a-SiO2 with a surface OH coverage of 4.1 per nm², (cyclopentadienyl)tris(dimethylamido)zirconium adsorbed on a full inhibitor layer of (dimethylamino)trimethylsilane (bound by SiMe3(NMe2) + H* → SiC3H9* + C2H7N; 2.8 per nm²), less one molecule per cell,, 1.45 nm² cell; transition-state theory on optB88-vdW//r2SCAN+rVV10 (remark: not checked against measurements; one patch of a glass that a learned potential made; the slab has a lower form; with estimated vibrations); E_a(molecular desorption, 250 °C) in the Arrhenius rate law 0.92 eV; common logarithm of k_des in s⁻¹ for the molecularly adsorbed species leaving intact at 150 °C 8.0; common logarithm of k_des in s⁻¹ for the molecularly adsorbed species leaving intact at 250 °C 10.1; common logarithm of k_des in s⁻¹ for the molecularly adsorbed species leaving intact at 350 °C 11.5
a-HfO2 with a surface OH coverage of 6.7 per nm², reaction O-H* + HfCp(NMe2)3 → O-Hf(C5H5)(NMe2)2* + HNMe2 (HfCp(NMe2)3 = (cyclopentadienyl)tris(dimethylamido)hafnium) at a full inhibitor layer of benzotriazole (bound by benzotriazole + OH* → C6H4N3* + H2O; 4.2 per nm²), 1.19 nm² cell, gas at 10 Pa; transition-state theory on r2SCAN+rVV10 (remark: not checked against measurements; a surface atom is drawn up, over an unknown barrier; from a constrained structure, not a true saddle; one patch of a glass that a learned potential made; with estimated vibrations); log10(k/s⁻¹) from the adsorbed state at 250 °C -34.8
clean TiN(100) surface, bis(ethylcyclopentadienyl)ruthenium adsorbed on a full inhibitor layer of iodoethane (bound by EtI → C2H5* + I*; 1.7 per nm²), less one molecule per cell,, 1.78 nm² cell; transition-state theory on r2SCAN+rVV10 (remark: not checked against measurements; with estimated vibrations); E_a(molecular desorption, 250 °C) in the Arrhenius rate law 1.43 eV; log10 A (s⁻¹), molecular desorption, 250 °C 18.2; common logarithm of k_des in s⁻¹ for the molecularly adsorbed species leaving intact at 150 °C 1.2; common logarithm of k_des in s⁻¹ for the molecularly adsorbed species leaving intact at 250 °C 4.5; common logarithm of k_des in s⁻¹ for the molecularly adsorbed species leaving intact at 350 °C 6.7
bare Ru(0001), reaction Hf(MeCp)2Me2 → C14H19Hf* + H* (by C-H scission; Hf(MeCp)2Me2 = dimethylbis(methylcyclopentadienyl)hafnium), 1.57 nm² cell; optB88-vdW//r2SCAN+rVV10 (remark: not checked against measurements); reaction energy from the separated reactants to the adsorbed products, with the surface annealed -2.25 eV
W(110) (clean surface), reaction MoCp2H2 → MoH(C5H5)2* + H* (MoCp2H2 = bis(cyclopentadienyl)dihydridomolybdenum) at a full inhibitor layer of butanethiol (bound by BuSH → C4H9S* + ½ H2; 6.1 per nm²), less one molecule per cell,, 1.48 nm² cell, gas at 10 Pa; transition-state theory on r2SCAN+rVV10 (remark: not checked against measurements; assumes that the H is carried off; from a constrained structure, not a true saddle; other bonds change too; the inhibitors move aside, over an unknown barrier; the reference layer relaxed to a lower form; the top may be a constrained point on the way into the layer; with estimated vibrations); log10(r_net / s⁻¹) per site at 150 °C, competing reactions neglected -17.8; log10(r_net / s⁻¹) per site at 250 °C, competing reactions neglected -14.6; log10(r_net / s⁻¹) per site at 350 °C, competing reactions neglected -12.4
bare cubic TaN(100), distorted, reaction aniline → NHPh* + H* (by N-H scission, with the H going to the surface's N), 1.54 nm² cell; rev-vdW-DF2//r2SCAN+rVV10 (remark: r2SCAN+rVV10 missed its lab check on barriers; a structure isn't fully relaxed; its electronic state is in doubt; the ideal slab's distortion is peculiar to this cell); E_a from the adsorbed state 1.36 eV; TS energy relative to separated reactants -0.77 eV
amorphous Al2O3 with 7.2 OH per nm², reaction Si3H8 → SiH(SiH3)2* + H* (with one of the surface's OH pulled off it and onto the Si in the product's settled form, so that the unit has no bond to the surface), 1.11 nm² cell; HSE06-D3(BJ)//r2SCAN+rVV10 (remark: r2SCAN+rVV10 missed its lab check on barriers; a higher saddle may lie on the way; one patch of a glass that a learned potential made; the slab has a lower form); TS energy relative to separated reactants 0.53 eV
bare Mo(110), reaction [C2H5S]* + Mo(CO)6 → [C2H5S]Mo(CO)5* + CO at a full inhibitor layer of diethyl sulfide (bound by Et2S → C2H5S* + C2H5*; 2.6 per nm²), 1.54 nm² cell; rev-vdW-DF2//r2SCAN+rVV10 (remark: not checked against measurements); reaction energy from the separated reactants to the adsorbed products 0.34 eV; overall reaction energy, separated reactants to separated products 1.12 eV
NH2- and H-passivated Si(100)-(2×1) with one of each on every dimer and the NH2 groups lined up on a single side of the row, reaction N-H* + MoOCl4 → N-MoOCl3* + HCl, 1.18 nm² cell, gas at 10 Pa; transition-state theory on optB88-vdW//r2SCAN+rVV10 (remark: r2SCAN+rVV10 missed its lab check on sticking probabilities; the adsorbed by-product has given its proton to another atom; the path was followed in a higher electronic state); log10 of the rate constant of the reverse reaction in s⁻¹ at 250 °C 5.3
Cu(111) (clean surface), reaction C4H3S* + H2 → thiophene + H* at a full inhibitor layer of thiophene (bound by thiophene → C4H3S* + ½ H2; 4.7 per nm²), 1.48 nm² cell; r2SCAN+rVV10 (remark: this method missed its lab check on layers' densities and losses); E_a from the adsorbed state 1.03 eV; TS energy relative to separated reactants 0.98 eV; reaction energy from the separated reactants to the adsorbed products -0.71 eV; overall reaction energy, separated reactants to separated products 0.00 eV; ΔE, separated reactants → separated products, annealed surface -0.16 eV; E_des of the gaseous product 0.71 eV
(0001) surface of wurtzite CoO bearing 5.7 bridging OH groups per square nanometre, representing cobalt native oxide, HfCl4 adsorbed on a full inhibitor layer of (dimethylamino)trimethylsilane (bound by SiMe3(NMe2) + H* → SiC3H9* + C2H7N; 2.8 per nm²), less one molecule per cell,, 1.40 nm² cell; optB88-vdW//r2SCAN+rVV10 (remark: not checked against measurements; this method nearly closes the oxide's gap); non-dissociative adsorption energy (negative if bound) -3.24 eV
amorphous MoO3 with 4.1 OH per nm² (a model of molybdenum's native oxide), carrying the product of O-H* + MoF6 → O-MoF5* + HF, H2 adsorbed, 1.46 nm² cell; transition-state theory on rev-vdW-DF2//r2SCAN+rVV10 (remark: not checked against measurements; one patch of a glass that a learned potential made; the precursor's own reaction is doubtful); common logarithm of k_des in s⁻¹ for the molecularly adsorbed species leaving intact at 150 °C 12.6; common logarithm of k_des in s⁻¹ for the molecularly adsorbed species leaving intact at 250 °C 12.6; common logarithm of k_des in s⁻¹ for the molecularly adsorbed species leaving intact at 350 °C 12.6; common logarithm of k_des in s⁻¹ for the molecularly adsorbed species leaving intact at 450 °C 12.5
hydroxylated hexagonal La2O3(0001), with 10.0 OH per nm², reaction Ru(dmbd)(CO)3 → RuC9H10O3* (in which the surface's O-H bond parts; Ru(dmbd)(CO)3 = tricarbonyl(2,3-dimethylbutadiene)ruthenium), 1.20 nm² cell, gas at 10 Pa; transition-state theory on r2SCAN+rVV10 (remark: this method missed its lab check on sticking probabilities; the product can fall back, so it assumes a further step that takes 1 s; the slab has a lower form; the surface has many forms, and lower ones may exist); log10(r_net / s⁻¹) per site at 150 °C, competing reactions neglected -1.5; log10(r_net / s⁻¹) per site at 250 °C, competing reactions neglected -4.4; log10(r_net / s⁻¹) per site at 350 °C, competing reactions neglected -6.4; log10(r_net / s⁻¹) per site at 450 °C, competing reactions neglected -7.8
Si0.5Ge0.5(100)-(2×1), with one H on each dimer atom, reaction Si-H* + MoO2Cl2 → Si-Cl* + MoHO2Cl, 1.22 nm² cell, gas at 10 Pa; transition-state theory on rev-vdW-DF2//r2SCAN+rVV10 (remark: this method missed its lab check on sticking probabilities; one random arrangement of the alloy; with estimated vibrations); log10(r_net / s⁻¹) per site at 150 °C, competing reactions neglected -6.9; log10(r_net / s⁻¹) per site at 250 °C, competing reactions neglected -5.7; log10(r_net / s⁻¹) per site at 350 °C, competing reactions neglected -4.8; log10(r_net / s⁻¹) per site at 450 °C, competing reactions neglected -4.2
a-Si3N4 with 4.3 NH2/nm² and 4.3 NH/nm², tricarbonyl(trimethylenemethane)ruthenium adsorbed on a full inhibitor layer of 1,2-ethanedithiol (bound by ethanedithiol + NH2* → C2H5S2* + NH3; 3.4 per nm²), less one molecule per cell,, 1.16 nm² cell; optB88-vdW//r2SCAN+rVV10 (remark: not checked against measurements; one patch of a glass that a learned potential made; the reference layer relaxed to a lower form; the slab has a lower form); non-dissociative adsorption energy (negative if bound) -0.98 eV
Co(0001) (clean surface), reaction [C3H9O3Si]* + MoCl5 → Cl* + [C3H9O3Si]MoCl4* at a full inhibitor layer of trimethoxy(propyl)silane (bound by Si(nPr)(OMe)3 → SiC6H15O3* + ½ H2; 1.4 per nm²), less one molecule per cell,, 1.47 nm² cell, gas at 10 Pa; transition-state theory on rev-vdW-DF2//r2SCAN+rVV10 (remark: not checked against measurements; a higher saddle may lie on the way; an upper limit; with estimated vibrations); log10 of the reactive sticking probability at 400 °C 0.0